First-principles data

Q: What does r2SCAN-L give for Ga2Al3 (#166)?
A: The electronic DOS in a window of about ±0.2 eV centered on the Fermi energy is 0.413 states/eV per atom.

Task: estimate the HSE06 hybrid DFT result for Co2HfSi2 (#139) ((110) biaxial strain, ε = -1%).
Answer: electronic DOS in a window of about ±0.2 eV centered on the Fermi energy 0.283 states/eV per atom, E_strain 3.863 meV atom⁻¹ and mean in-plane stress (negative in compression) -4.827 GPa

Task: estimate the optB88-vdW result for Zr2TiC (#187).
Answer: electronic DOS in a window of about ±0.2 eV centered on the Fermi energy 0.665 states/eV per atom

Task: estimate the DFT-LDA result for BaLuPd2P2 (#164).
Answer: electronic DOS in a window of about ±0.2 eV centered on the Fermi energy 0.277 states/eV per atom

Q: What does GGA-PBEsol give for Sc4Sb3Se (Cmmm)?
A: The electronic DOS in a window of about ±0.2 eV centered on the Fermi energy is 0.318 states/eV per atom, the VRH shear modulus G is 43.10 GPa, the E_VRH is 108.5 GPa, the isotropic Poisson ratio (VRH) is 0.259, the polycrystalline longitudinal sound velocity is 4.881 km/s and the transverse wave speed cT in a polycrystalline solid is 2.782 km/s.

Q: What does r2SCAN meta-GGA give for CaNiSn3 (#107)?
A: The electronic DOS in a window of about ±0.2 eV centered on the Fermi energy is 0.303 states/eV per atom, the isotropically averaged Drude plasma energy is 4.213 eV, the ab-plane unscreened plasma frequency is 4.384 eV, the intraband plasma energy for polarisation parallel to the c axis is 3.846 eV, the direction-averaged resistivity scaling figure of merit (ρ0λ) is 20.95 10⁻¹⁶ Ω m² and the basal-plane ρλ is 20.12 10⁻¹⁶ Ω m².

Q: What does MS1 give for vanadium tetraphosphide (VP4) (#15) ((100) biaxial strain, ε∥ = -2.4%, ε⊥ = 0)?
A: The electronic DOS in a window of about ±0.2 eV centered on the Fermi energy is 0.425 states/eV per atom.

Q: What does AM05 give for Zr3N2 (#166) (pressurized to 4.5 GPa) (remark: doubtful: the average over energy may be far from the value at the Fermi level itself, and can even change the other way)?
A: The electronic DOS in a window of about ±0.2 eV centered on the Fermi energy is 0.540 states/eV per atom.